Simulation summary

According to HSE06 ΔSCF on r²SCAN geometries, a Ga atom (neighbours O at 1.83, 1.85 and 1.90 Å; H at 1.57 Å; nearest metal Zn at 3.05 Å; 1.57 Å from the defect) at an O vacancy holding two H (charge +2; as one H on metal and a hydroxyl; the missing O was bonded to 1 In, 1 Ga and 1 Zn; nearest metals Ga at 2.1 Å, Zn at 2.5 Å, In at 2.7 Å, Zn at 3.3 Å and Ga at 3.5 Å) in a-InGaZnO (In:Ga:Zn = 1:3:6) (remark: not checked against measurements; a learned potential made the glass; without the cell's charged background, about 0.2 eV higher per unit of positive charge) has a core-level Ga 2p binding-energy shift (relative to its element's mean in the defect-free film) of 0.10 eV.
At the r²SCAN on HSE06 geometries level, substitutional O in diamond (carbon) (charge -1, spin 1/2, about Cs symmetry, nucleus: C with 4 C at 1.53 to 1.55 Å, 2.34 Å from the atom with the most spin) (remark: in a test radical the isotropic part was over 25% off the all-electron value) shows an isotropic ¹³C hyperfine coupling a of 21.8 MHz and an axial ¹³C hyperfine coupling b (A∥ = a + 2b) of 2.49 MHz.
At the transition-state theory on r²SCAN+rVV10 level, the etch step (*O)SiF3 + HCl(g) → *OH + SiClF3(g) (HCl breaking the last Si-O back bond) on SiO2(101) surface in the α-cristobalite phase with a silanol number of 4.9 OH/nm² (single silanols) (supercell cross-section 1.63 nm²) (remark: this method missed its lab check on barriers) shows a log10 of the rate of crossing the barrier in s⁻¹ (from the gas at 1 Torr, per free site, 25 °C) of -12.0, a log10 of the rate of crossing the barrier in s⁻¹ (from the gas at 1 Torr, per free site, 250 °C) of -6.0, a log10 of the rate of crossing the barrier in s⁻¹ (from the gas at 1 Torr, per free site, 600 °C) of -2.8, a log10 of the rate constant of crossing the barrier in s⁻¹ (from the adsorbed state, 25 °C) of -8.9, a log10 of the rate constant of crossing the barrier in s⁻¹ (from the adsorbed state, 250 °C) of 0.0 and a log10 of the rate constant of crossing the barrier in s⁻¹ (from the adsorbed state, 600 °C) of 4.6.
At the binary-encounter-Bethe (BEB) theory on Hartree-Fock orbitals with an ωB97M-V threshold level, gaseous Ru(MeCp) (name: (methylcyclopentadienyl)ruthenium) (remark: not checked against measurements; Hartree-Fock's electronic state may differ from DFT's) shows a total electron-impact ionization cross section at 8 eV of 0.517 Å², a total electron-impact ionization cross section at 10 eV of 1.47 Å², a total electron-impact ionization cross section at 12 eV of 2.90 Å², a total electron-impact ionization cross section at 15 eV of 5.16 Å², a total electron-impact ionization cross section at 20 eV of 9.34 Å² and a total electron-impact ionization cross section at 30 eV of 15.2 Å².
According to ωB97M(2)//PBE0-D3(BJ), the gas-phase reaction Pt(dmap)2 + H2O → Pt(OH)(dmap) + Hdmap (dmap: 1-dimethylamino-2-propoxo) (remark: not checked against measurements) has a reaction enthalpy at 298 K of 201.7 kJ/mol.
According to r2SCAN meta-GGA, an Ag-for-C substitution in 4H-carborundum (at the 2b Wyckoff position with 4 Si nearest neighbours, average distance 1.88 Å) (remark: this charge state isn't settled) has a distance from the Ag atom to its nearest neighbour, Si (charge +2) of 2.27 Å, a displacement of the Ag atom from the lattice site (charge +2) of 0.18 Å, a distance from the Ag atom to its nearest neighbour, Si (charge +1) of 2.23 Å, a displacement of the Ag atom from the lattice site (charge +1) of 0.33 Å, a distance from the Ag atom to its nearest neighbour, Si (charge 0) of 2.29 Å and a displacement of the Ag atom from the lattice site (charge 0) of 0.43 Å.
According to r2SCAN meta-GGA, an Au-for-Ru substitution in B2 ruthenium monoaluminide (remark: not checked against measurements) has a relaxation volume of 3.3 Å³, a slope of the formation energy with tensile biaxial strain in the (001) plane of -49 meV/% and a slope of the formation energy with tensile strain under uniaxial stress along [100] of -17 meV/%.
According to scalar-relativistic LDA, an isolated neutral S–As atom pair (vs. Ecm, classical scattering on the repulsive part of V(r), lowest state found) (remark: not checked against measurements) has a momentum-transfer cross section (at 100 eV) of 3.48 Å², a momentum-transfer cross section (at 300 eV) of 2.02 Å², a momentum-transfer cross section (at 1000 eV) of 1.02 Å² and a momentum-transfer cross section (at 3000 eV) of 0.486 Å².
At the r²SCAN + defect scattering theory level, Mg on Ni's site in NiAl (Pm-3m) (remark: not checked against measurements) shows a residual resistivity in the dilute limit of 3.10 μΩ cm per at.%.
At the DFT (PBEsol) level, ZrO2 + 6.25 at.% La + 6.25 at.% Ta (cation basis), orthorhombic Pbca, antipolar (zero pressure, one Zr28La2Ta2O64 SQS) (remark: not checked against measurements) shows an energy relative to the polar Pca21 phase of -11.6 meV per formula unit.
According to DFT (PBEsol), polar orthorhombic (Pca21) Hf0.5Zr0.5O2 with Al on 6.25% of the cation sites and compensating vacancies on 1.56% of the O sites (clamped to the polar phase's (001) plane at 0% biaxial strain, in its own lowest orientation, one quasi-random Hf15Zr15Al2O63 cell) (remark: not checked against measurements) has an energy relative to the polar Pca21 film of 0.0 meV per formula unit.
At the transition-state theory on optB88-vdW//r²SCAN+rVV10 level, the reaction Mo(MeCp)(CO)2(NO) → Mo(MeCp)(CO)(NO)* + CO* (Mo(MeCp)(CO)2(NO) = dicarbonyl(methylcyclopentadienyl)(nitrosyl)molybdenum) at a full inhibitor layer of (dimethylamino)trimethylsilane (bound by SiMe3(NMe2) → SiC5H14N* + ½ H2; 2.0 per nm²) on bare tungsten(110) (1.48 nm² surface unit cell, gas-phase pressure of 10 Pa) (remark: not checked against measurements; from a constrained structure, not a true saddle; other bonds change too; the inhibitors move aside, over an unknown barrier; the top may be a constrained point on the way into the layer; with estimated vibrations) shows a log10 of the reverse rate constant in s⁻¹ (250 °C) of -53.4.